First-principles data

With r2SCAN meta-GGA, we obtain for the (100) surface of BaAl2S4 (I422) (15.3 Å film) a conduction band minimum below the vacuum level of 2.54 eV.